F₃H₃HgO [R3̄, #148] was studied in HSE, where its theoretical minimum direct band gap equals 4.52 eV and its theoretical band-gap energy (incl. SOC) equals 4.18 eV.
Al₂Mg₂NaSbTe₄ [C2, #5] was studied in derived from HSE06, and from the study of doping limits (r2SCAN+rVV10, against HSE06's band edges), where its width of the Fermi-level window between the doping limits equals 0.77 eV.